Computed values

Task: estimate the PET-OMat-S+D3(BJ) (machine-learned potential) result for C4H5BrN2O (P-1).
Answer: lowest optical phonon frequency at Γ (imaginary shown as negative) 57.55 cm^-1

Q: What does PET-MAD-S 1.6 (machine-learned potential) give for Zn3PdGa2Al3 (P-62m)?
A: The lowest optical phonon frequency at Γ (imaginary shown as negative) is 64.15 cm^-1.